Computed values

Calculations on LiTmIr2 (space group Fm-3m) with DFT-PBE yield a formation energy of -0.36 eV per atom.